DFT results

trigonal HfTiSe3Te [P3m1, no. 156], substitutional antimony impurity at the tellurium site, 1 in every 4 substituted by DFT (LDA) (remark: doubtful: it includes the strain energy of another functional's geometry) → substitution energy 1.05 eV
tetragonal Sr2PtH4 [I4/mmm, no. 139], substitutional cobalt impurity at the platinum site, 1 in every 5 substituted by PET-OMat-S (machine-learned potential) → substitution energy 2.52 eV
Hf2PdSi2 [C2/m], Al substituting for Si (next to 5 Hf, 3 Pd and 1 Si), 1 in 12 by DFT (PBEsol) → substitution energy 0.80 eV
orthorhombic Sr4GaSi3 [Pmm2, no. 25], substitutional lead impurity at the gallium site, 1 in every 4 substituted by DFT (r2SCAN) → substitution energy -0.03 eV
tetragonal BaMgLaRuO6 [I-4, no. 82], substitutional cesium impurity at the barium site, 1 in every 4 substituted by vdW-DF2 (remark: not the ground state; doubtful: it includes the strain energy of another functional's geometry) → substitution energy 4.98 eV
Cr2Pt9Cu [P4/mmm], Ti substituting for Cr, 1 in 8 by DFT (r2SCAN) (remark: doubtful: it includes the strain energy of another functional's geometry) → substitution energy -2.65 eV
monoclinic Pb3Cd2S5 [C2/m, no. 12], substitutional antimony impurity at the lead site (site 1 of 2), 1 in every 9 substituted by PET-OMat-S (machine-learned potential) → substitution energy 0.97 eV
rhombohedral Al7P2AsSb4 [R3m, no. 160], substitutional germanium impurity at the antimony site (site 1 of 4), 1 in every 16 substituted by DFT (PBEsol) → substitution energy 0.50 eV
TaTe4 [C2/c], Ni substituting for Ta, 1 in 6 by DFT (r2SCAN) (remark: doubtful) → substitution energy 2.04 eV
cubic MnCo2Sn [Fm-3m, no. 225], substitutional arsenic impurity at the cobalt site, 1 in every 16 substituted by SevenNet-l3i5 (machine-learned potential) → substitution energy 2.14 eV
cubic WAl12 [Im-3, no. 204], substitutional silicon impurity at the tungsten site, 1 in every 4 substituted by PET-OMat-S (machine-learned potential) → substitution energy 2.40 eV
orthorhombic Pt2Cu5Ge [Pbam, no. 55], substitutional silver impurity at the platinum site, 1 in every 8 substituted by hybrid DFT (HSE06) → substitution energy 1.42 eV
tetragonal MgCr2Te4 [I4_1/amd, no. 141], substitutional zinc impurity at the chromium site, 1 in every 8 substituted by DFT (r2SCAN) (remark: doubtful: it includes the strain energy of another functional's geometry) → substitution energy 1.08 eV
trigonal MgCdZn2S4 [P3m1, no. 156], substitutional silver impurity at the cadmium site, 1 in every 4 substituted by PET-OMAD-S (machine-learned potential) → substitution energy 1.59 eV
tetragonal Mg3La4Ag [P4/mmm, no. 123], substitutional mercury impurity at the silver site, 1 in every 4 substituted by OFR2 (remark: doubtful: it includes the strain energy of another functional's geometry) → substitution energy -0.59 eV
rutile-type SiO2, substitutional selenium impurity at the silicon site, 1 in every 8 substituted by hybrid DFT (HSE06) (remark: doubtful: it includes the strain energy of another functional's geometry) → substitution energy 9.75 eV
rhombohedral Ba6Ni5O15 [R32, no. 155], substitutional gallium impurity at the nickel site (site 2 of 3), 1 in every 5 substituted by r2SCAN+rVV10 (remark: doubtful: it includes the strain energy of another functional's geometry) → substitution energy -2.28 eV
hexagonal NbMo3S2Se6 [P-6m2, no. 187], substitutional iodine impurity at the selenium site (site 3 of 3), 1 in every 18 substituted by PET-MAD-S 1.6 (machine-learned potential) (remark: doubtful: it includes the strain energy of another functional's geometry) → substitution energy 1.36 eV
tetragonal Ta2Co [I4/mcm, no. 140], substitutional hafnium impurity at the tantalum site, 1 in every 16 substituted by DFT (r2SCAN) → substitution energy 0.17 eV
AcFBrI, substitutional sulfur impurity at the fluorine site in a sheet, 1 in every 9 substituted by hybrid DFT (HSE06) (remark: doubtful: it includes the strain energy of another functional's geometry) → substitution energy 5.80 eV
tetragonal ordered Hg0.75Zn0.25Se [I-42m, no. 121], substitutional aluminum impurity at the mercury site (site 2 of 2), 1 in every 12 substituted by hybrid DFT (HSE06) → substitution energy -0.84 eV
monoclinic Ga2Si2O7 [P2_1/c, no. 14], substitutional lead impurity at the gallium site, 1 in every 8 substituted by DFT (r2SCAN) → substitution energy 3.63 eV
cubic RaSrHfSnO6 [F-43m, no. 216], substitutional yttrium impurity at the radium site, 1 in every 4 substituted by hybrid DFT (HSE06) (remark: doubtful: it includes the strain energy of another functional's geometry) → substitution energy 2.54 eV
triclinic Ge4Sb4S5Te5 [P1, no. 1], substitutional chlorine impurity at the sulfur site (site 4 of 5), 1 in every 10 substituted by r2SCAN+rVV10 (remark: doubtful: it includes the strain energy of another functional's geometry) → substitution energy -0.12 eV